Simulation summary

| Crystal | Space group | System | Functional | Remark | Result |
|---|---|---|---|---|---|
| tetragonal SnPtBaGe2 | I4mm | - | WC | - | density of electronic states g(E) within roughly 0.2 eV on either side of the Fermi level 0.370 states/eV per atom |
| SrAgCu2 | R-3m | - | MACE-MPA-0 (machine-learned potential) | - | stiffness matrix element C44 13.09 GPa; Poisson's ratio νH in the Hill approximation 0.328; isotropic aggregate VP 3.341 km s⁻¹; transverse acoustic velocity vT in polycrystalline form 1.691 km s⁻¹; Debye temperature (elastic) 200.0 K |
| monoclinic Zr4Nb2B3C | C2 | - | r2SCAN meta-GGA | - | cell volume per atom 16 A^3/atom |
| tetragonal ordered AlAs0.25Sb0.75 | P-4m2 | uniaxial strain ε = +2% along [100] | GGA-PBEsol | - | cell volume per atom 28 A^3/atom |
| V3Al | Pm-3n | +0.75% uniaxial strain along [110] | GGA-PBEsol | doubtful: the cells may differ in a second way, such as a distortion that only some of them made, so their differences needn't come from the stated change; without LO-TO splitting | maximum zone-center phonon frequency (no LO-TO splitting) 368 cm-1 |
| tetragonal Al4CuNi3 | P4/mmm | - | optPBE-vdW | - | lowest optical phonon frequency at Γ (imaginary shown as negative) 104.2 cm-1 |
| tetragonal ordered AgI0.75Br0.25 | I-42m | - | GFN1-xTB (tight binding) | - | cell volume per atom 35 A^3/atom |
| tetragonal GaW2 | I4/mcm | - | PET-OMat-S (machine-learned potential) | - | lowest optical phonon frequency at Γ (imaginary shown as negative) 81.13 cm-1 |